Simulation summary

With PBEsol, we obtain for hcp Hf (space group P63/mmc) a basal-plane resistivity scaling figure of merit (ρ_0λ) of 15.12 10⁻¹⁶ Ω m² and a (ρλ)_c of 11.30 10⁻¹⁶ Ω m².

Calculations on ordered Hf0.5Ti0.5Si (space group Pmc21) ((001)-plane biaxial strain: -1.5%) with CHGNet 0.3.0 (machine-learned potential) yield an E(ε) − E(0) of 2.798 meV atom⁻¹ and a mean in-plane stress σ_∥ (positive = tensile) of -2.030 GPa.